We ran r²SCAN+D3(BJ) on ZrSnS<sub>3</sub>Se in Cm and found that its enthalpy of formation is -1.12 eV/atom.
We ran rVV10 on Hf<sub>2</sub>ZrS<sub>4</sub>Se<sub>2</sub> in Cm and found that its enthalpy of formation is -1.56 eV/atom.
We ran PET-OMat-S (machine-learned potential) on Co2Cu5 in C2/m and found that its enthalpy of formation is 0.08 eV/atom.
When PuB<sub>2</sub>C in R-3m is calculated with PET-OMat-S (machine-learned potential), the enthalpy of formation is -0.46 eV/atom.
When KNaPtAs<sub>2</sub> in Cmcm is calculated with WC (remark: doubtful: it includes the strain energy of another functional's geometry), the enthalpy of formation is -0.45 eV/atom.
We ran LDA on Zn<sub>5</sub>SSe<sub>4</sub> in I-4 and found that its enthalpy of formation is -0.61 eV/atom.
When Cu<sub>5</sub>Al in P-62m is calculated with HSE (remark: doubtful: it includes the strain energy of another functional's geometry), the enthalpy of formation is -0.13 eV/atom.
When Cu<sub>2</sub>NbVO<sub>6</sub> in R3 is calculated with GGA-PBEsol, the enthalpy of formation is -1.89 eV/atom.